DFT results

Calculations on Sb substituting for Sn (site 3 of 3) in Sn3PtSe8 [P2/m] (1 in 6) with PBE+D3(BJ) yield a substitution energy of 0.72 eV.

Calculations on Al replacing Si in zincblende Si0.5Ge0.5 [F-43m] (1 in 16) with PW91 (remark: doubtful: it includes the strain energy of another functional's geometry) yield a substitution energy of 0.17 eV.

Calculations on Si replacing Sn in ilmenite-type MgSnO3 [R-3] (1 in 8) with PET-OMat-S (machine-learned potential) yield a substitution energy of -2.42 eV.

Calculations on In substituting for Sn in a sheet of ZrSnSe4 (1 in 6) with PET-MAD-S 1.6 (machine-learned potential) yield a substitution energy of 0.09 eV.